Simulation summary

According to HSE06@PBE, B1 CsH has a computed bandgap energy of 3.2 eV. In experiments on it, the band gap is 4.4 eV (at zero pressure). According to HSE06@PBE, Ba3SrO4 in Pm-3m (+3% uniaxial strain along [001]) has a computed bandgap energy of 3.6 eV.